DFT results

r2SCAN+D3(BJ) predicts that NbW3S8 (space group R-3m) (remark: doubtful: the cell and its end members may not have kept one structure) has an energy of mixing from NbS2 and WS2 in the R-3m structure of -7.391 meV/atom.